{"compound": "Zr4Si4SeS3", "space_group": "I4mm", "method": "DFT-r2SCAN", "transverse sound velocity v_t of the polycrystalline aggregate [km s⁻¹]": 3.870, "Debye temperature from elastic constants [K]": 491.5}
{"compound": "MgHgTe2", "space_group": "Cm", "method": "DFT-PBEsol", "transverse sound velocity v_t of the polycrystalline aggregate [km s⁻¹]": 1.464, "Debye temperature from elastic constants [K]": 151.4}
{"compound": "CsK3Au2BiSb", "space_group": "Pm", "method": "SevenNet-l3i5 (machine-learned potential)", "remark": "doubtful: it relaxed to a cell whose proportions differ from the given one's by over 8%", "transverse sound velocity v_t of the polycrystalline aggregate [km s⁻¹]": 0.837, "Debye temperature from elastic constants [K]": 83.11}
{"compound": "BaSrCu4O4", "space_group": "I-4m2", "method": "PET-OMAD-S (machine-learned potential)", "transverse sound velocity v_t of the polycrystalline aggregate [km s⁻¹]": 2.037, "Debye temperature from elastic constants [K]": 274.9}
{"compound": "Pb2SiGe2C", "space_group": "P3m1", "method": "DFT-HSE06", "transverse sound velocity v_t of the polycrystalline aggregate [km s⁻¹]": 2.197, "Debye temperature from elastic constants [K]": 254.1}
{"compound": "GeSi11", "space_group": "P-4m2", "method": "DFT-PBEsol", "transverse sound velocity v_t of the polycrystalline aggregate [km s⁻¹]": 4.836, "Debye temperature from elastic constants [K]": 584.9}
{"compound": "NaLa2CsTe4", "space_group": "P2/m", "method": "DFT-PBEsol", "transverse sound velocity v_t of the polycrystalline aggregate [km s⁻¹]": 1.626, "Debye temperature from elastic constants [K]": 159.5}
{"compound": "GaAl2B2N5", "space_group": "Imm2", "method": "optPBE-vdW", "transverse sound velocity v_t of the polycrystalline aggregate [km s⁻¹]": 6.231, "Debye temperature from elastic constants [K]": 993.0}
{"compound": "BiSbV2O8", "space_group": "P2", "method": "SevenNet-0+D3(BJ) (machine-learned potential)", "transverse sound velocity v_t of the polycrystalline aggregate [km s⁻¹]": 1.832, "Debye temperature from elastic constants [K]": 242.3}
{"compound": "OsRuSe4", "space_group": "P2_1/c", "method": "PET-OMAD-S (machine-learned potential)", "transverse sound velocity v_t of the polycrystalline aggregate [km s⁻¹]": 3.208, "Debye temperature from elastic constants [K]": 408.9}
{"compound": "GaBP2", "space_group": "P-4m2", "method": "optPBE-vdW", "transverse sound velocity v_t of the polycrystalline aggregate [km s⁻¹]": 4.689, "Debye temperature from elastic constants [K]": 610.0}
{"compound": "RbKLiBi", "space_group": "P2_1/m", "method": "DFT-PBEsol", "transverse sound velocity v_t of the polycrystalline aggregate [km s⁻¹]": 1.405, "Debye temperature from elastic constants [K]": 138.3}